First-principles data

monolayer InSe stacked on monolayer ZrNCl
functional: r²SCAN+rVV10
interface binding energy: 11.45 meV Å⁻²
interlayer distance d: 3.461 angstrom
interfacial dipole shift: 0.066 eV

monolayer WSeTe stacked on monolayer SnSe2
functional: r²SCAN+rVV10
remark: unreliable, as it has next to no gap
interface binding energy: 15.62 meV Å⁻²
interlayer distance d: 3.659 angstrom
interfacial dipole shift: -0.396 eV